* AsTl (space group F-43m, No. 216): r²SCAN+rVV10 mass density 7.68 g/cm^3, decomposition energy ΔE_d (compound minus competing phases) 109 meV per atom, energy of cohesion 2.62 eV/atom, density of states at the Fermi energy 0.02 per eV per atom
* Co2Mn2NiRhSn2 (space group P-4m2, No. 115): DFT (r2SCAN) mass density 9.23 g/cm^3, decomposition energy ΔE_d (compound minus competing phases) -3 meV per atom, energy of cohesion 4.36 eV/atom, density of states at the Fermi energy 0.20 per eV per atom
* As2CdMgSr2Te (space group R3m, No. 160): r²SCAN+rVV10 mass density 4.94 g/cm^3, decomposition energy ΔE_d (compound minus competing phases) 9 meV per atom, energy of cohesion 3.51 eV/atom
* PtRuZn6 (space group Fm-3m, No. 225): DFT (r2SCAN) mass density 10.42 g/cm^3, decomposition energy ΔE_d (compound minus competing phases) 42 meV per atom, energy of cohesion 2.87 eV/atom, density of states at the Fermi energy 0.33 per eV per atom